DFT results

crystal & symmetry & system & functional & remark & result \\
\hline
the reaction CH3CH2CH3* → CH3CH2CH2* + H* on Al-terminated NiAl(100) & - & - & RPBE//rev-vdW-DF2 & the reactant is unbound in this method, so this means little & activation barrier from the adsorbed reactant 1.14 eV \\
ZrSi2 & Cmcm & dissolved Zn, rich limits set by the pure elements or spontaneous vacancies, ignoring other compounds & RPBE on r²SCAN geometries & the same calculation in r2SCAN missed its lab check & equilibrium activation energy of diffusion by Si vacancies, from its most stable site (Zr-rich) 1.33 eV; equilibrium activation energy of diffusion by Si vacancies, from its most stable site (Si-rich) 2.16 eV \\
ditungsten nitride & I41/amd & migration of the Ni interstitial & optB86b-vdW on r²SCAN geometries & not checked against measurements; the host's order may not be its lowest; a lower, disordered structure isn't counted & migration barrier (in all three dimensions) 2.50 eV; solution energy at the highest saddle (against bulk Ni) 5.34 eV \\
interstitial Co in amorphous Zn2SiO4 & - & charge 0 e, most stable site in each amorphous cell, cell-averaged & DD-PBE0 on r²SCAN geometries & not checked against measurements; a learned potential made the glass; charge or spin leaves the guest in some cells; an electronic state is unsure; this method may prefer other sites & solution energy (against a free Co atom) -2.38 eV \\
a Ge vacancy near the interface of SiO2 on relaxed Si0.25Ge0.75(001) & - & 9.0 Å into the Si0.25Ge0.75 from interface 2, at a site bonded to 3 Ge + 1 Si & HSE & one site in one model & net spin moment (charge state 0) 0.00 μB; shortest distance across the vacancy, Si-Ge (charge state 0) 3.06 Å \\
C & Fd-3m & N on C's site next to Sn on C's site, in its lowest form at each charge & HSE & - & lowest principal value of the elastic dipole (positive if it expands the crystal) (charge -1, Fermi level at the valence band top) 28.7 eV; middle principal value of the elastic dipole (positive if it expands the crystal) (charge -1, Fermi level at the valence band top) 49.3 eV; highest principal value of the elastic dipole (positive if it expands the crystal) (charge -1, Fermi level at the valence band top) 82.5 eV \\
gallium(III) phosphide & F-43m & P primary knock-on atom (PKA), PKA coordinated by 4 Ga, 144-atom supercell, 0 K, recoil direction [-0.2 -1 -0.57], 29° from the direction to a bonded neighbor, impact parameter 1.1 Å with the Ga atom 2.1 Å ahead & r²SCAN molecular dynamics & - & greatest kinetic energy of any other atom (after a recoil of 6.91 eV) 2.0 eV; greatest kinetic energy of any other atom (after a recoil of 9.95 eV) 2.9 eV; greatest kinetic energy of any other atom (after a recoil of 11.9 eV) 3.4 eV; greatest kinetic energy of any other atom (after a recoil of 14.3 eV) 3.9 eV; greatest kinetic energy of any other atom (after a recoil of 17.2 eV) 4.6 eV; greatest kinetic energy of any other atom (after a recoil of 24.8 eV) 6.1 eV \\
a-InZnO (In:Zn = 1:2) & - & hydroxyl's O at interstitial H (charge -1; with two electrons trapped on metals) & LAK ΔSCF on r²SCAN geometries & a learned potential made the glass; without the cell's charged background, about 0.2 eV higher per unit of positive charge; most sites may ionize in a larger cell; most sites include a lasting rearrangement of the glass; most sites are probably less stable than at charge +1 & core-level O 1s binding-energy shift (relative to its element's mean in the defect-free film, mean over 29 sites) 1.43 eV; core-level O 1s binding-energy shift (relative to its element's mean in the defect-free film, lowest of 29 sites) 0.68 eV; core-level O 1s binding-energy shift (relative to its element's mean in the defect-free film, highest of 29 sites) 2.20 eV; core-level O 1s binding-energy shift (relative to its element's mean in the defect-free film, mean over the 5 sites where it's bonded to 2 In and 1 Zn) 1.26 eV; core-level O 1s binding-energy shift (relative to its element's mean in the defect-free film, mean over the 4 sites where it's bonded to 1 In and 1 Zn) 1.21 eV; core-level O 1s binding-energy shift (relative to its element's mean in the defect-free film, mean over the 8 sites where it's bonded to 1 In and 2 Zn) 1.54 eV \\
a-GaZnO (Ga:Zn = 1:2) & - & Ga atom (bonded to 4 O; 3.82 Å from the defect) at an O vacancy (charge 0; the missing O was bonded to 1 Ga and 3 Zn; nearest metals Zn at 1.4 Å, Ga at 1.7 Å, Zn at 2.5 Å, Zn at 2.7 Å and Zn at 2.8 Å) & HSE06 on r²SCAN geometries & such values missed their lab check; a learned potential made the glass & quadrupole coupling C_Q of ⁷¹Ga 20.7 MHz \\
monoclinic ZrO2 & P21/c & Ca on Zr's site next to a vacancy of O, charge 0, on the O site with 3 Zr at 2.05 to 2.16 Å, atom: Zr with 6 O at 2.03 to 2.16 Å, 2.3 Å from the defect & r²SCAN & - & Bader charge of Zr (ground state) 2.62 e; change in the Bader charge of Zr (from the perfect crystal) -0.04 e \\
B substituting for Si at the coincidence interface of tetragonal MoSi2(110) with O-terminated α-quartz SiO2(0001) & - & optimal segregation site, A = 1.59 nm² per solute, coincidence lattice of 9:7 surface meshes, azimuthal rotation 19°, SiO2 strained by 4.4% and 4% & r²SCAN & an idealized interface, with no sites tried inside the SiO2; the partner has distorted & shortest B-O distance from the solute 1.37 Å; Bader charge of the B solute -0.15 e; Voronoi volume of the B solute 12.8 Å³ \\
amorphous In-Zn oxide (In:Zn = 2:1) & - & metal with the most spin at an O vacancy holding one H (charge 0; with one electron trapped on metals) & LAK on r²SCAN geometries & not checked against measurements; a learned potential made the glass; the isotropic part lacks core polarization; such forms are almost never the stable ones; most sites may ionize in a larger cell; some sites aren't minima in HSE06; some sites ionize in HSE06; some sites have a separate and much higher structure than the next lower charge's & isotropic ¹¹⁵In hyperfine coupling (mean over 11 sites where that is In) 2815 MHz; isotropic ¹¹⁵In hyperfine coupling (lowest of 11 sites where that is In) 935 MHz; isotropic ¹¹⁵In hyperfine coupling (highest of 11 sites where that is In) 5118 MHz; scatter (1σ) of the isotropic ¹¹⁵In hyperfine coupling (over 11 sites where that is In) 1362 MHz; isotropic ¹¹⁵In hyperfine coupling (mean over the 3 sites where it's bonded to 3 O) 2830 MHz; isotropic ¹¹⁵In hyperfine coupling (mean over the 6 sites where it's bonded to 4 O) 2726 MHz \\